DFT results

r2SCAN+rVV10//rev-vdW-DF2 predicts that the reaction N2O* → N2* + O* on Ru(0001) precovered with 1.3 dmbd per nm² (1.59 nm² cell, dmbd: 2,3-dimethylbutadiene) (remark: the same calculation in rev-vdW-DF2 missed its lab check on clean surfaces' barriers; the clean surface's value is doubtful; the clean surface's cell may differ in width) has a change in transition-state energy from the clean surface, with both energies relative to the gas of 0.09 eV.
rev-vdW-DF2//r2SCAN+rVV10 gives the etch step CCl4(g) → CCl3 (on 1 Ag) + Cl (on 3 Ag) (CCl4 breaking its C-Cl bond) on bare Ag(111) (1.15 nm² cell) (remark: not checked against measurements) an adsorption energy of the unreacted molecule (negative = exothermic) of -0.37 eV and an energy of the product relative to the separated reactants of -1.31 eV.
r²SCAN predicts that Ta substitution for Si at the (131) TB of C54 TiSi<sub>2</sub> (areal solute density 1/0.73 nm⁻², indices referred to a cell with a < b < c) (remark: not checked against measurements) has a solute-induced change in the work of separation per solute atom in the Rice-Wang model, lowest-energy site on either fracture surface (negative = embrittling) of -0.03 eV, a change in ideal work of separation per area, solute in its most stable free-surface site on either side of -0.01 J/m^2 and a free-surface segregation energy ΔE<sub>seg</sub>^FS in TiSi<sub>2</sub>, relative to the solute on a substitutional bulk site, for the most stable site on either fracture surface (negative = segregation favored) of -1.07 eV.
rev-vdW-DF2 gives an ordered monolayer of the amine C4H11N (R-NH2 → RNH2*, R = butyl) on (111) face of bare platinum (coverage 5 molecules nm⁻², 1 per surface cell) (remark: this kind of calculation missed its lab check; such tilts were far too large) a chain tilt θ<sub>t</sub> away from the perpendicular to the surface of 33 °.
HSE06 predicts that Ir at an interstitial site in cubic GaAs (charge +2, spin 1/2, about Cs symmetry, nucleus: Ir with 4 As at 2.42 to 2.46 Å and 1 Ga at 2.43 Å, part of the defect and with the most spin) (remark: transition-metal guests' couplings missed their lab check; much of the isotropic part may be the PAW potential's error; the PAW potential made test molecules' isotropic parts too large; the orbital term is left out, and may be large; the isotropic part lacks core polarization; in a test radical the isotropic part was over 25% off the all-electron value) has an isotropic hyperfine constant a<sub>iso</sub> of iridium-193 of -34.0 MHz.
HSE06 gives Si on C's site next to interstitial F in 4H-SiC (space group P63mc) (on the quasi-cubic site of C, net spin 1 μB at charge +2 and 0 μB at charge +1, in a metastable form at charge +2) (remark: one charge is never the lowest (negative U)) an E(+1/+2) - E<sub>VBM</sub> of 0.10 eV and an E<sub>CBM</sub> - E(+1/+2) of 3.04 eV.
HSE06 predicts that Mg on Ga's site near the interface of amorphous Al2O3 on amorphous InGaZnO4 (0.2 Å into the amorphous InGaZnO4 from interface 2, at a site bonded to 5 O) (remark: one site in one model) has a total spin magnetization in charge state +1 of 0.00 μ_B, a nearest-neighbour distance of the Mg atom (Mg–O), q = +1 of 1.968 Å and a Q(Mg) from IAO analysis, charge state +1 of 1.70 e.
rev-vdW-DF2 predicts that the band of the antisymmetric La-O stretch of OH bonded to three La (mixed with the bend of OH bonded to three La; 4 modes per cell) on hydroxyl-terminated hexagonal La<sub>2</sub>O<sub>3</sub>(0001) with a surface OH density of 10.0 nm⁻² (1.2 nm² per periodic cell) (remark: such values missed their lab check in r2SCAN+rVV10; one of several forms of this termination; less sure, as it couples to atoms that were held) has an intensity-weighted average harmonic wavenumber of 380 cm^-1.